formula; space group; system; functional; net spin moment [μ_B/atom]; experiment
intermetallic FePt2Ni; No. 123; +1% biaxial strain in the (001) plane; r2SCAN; 1.30; -
Cu2Sb-type manganese aluminum germanide; No. 129; at 20 GPa; HSEsol; 0.79; MnAlGe (Cu2Sb type, P4/nmm) at ambient pressure: saturation moment per atom = 0.567 μB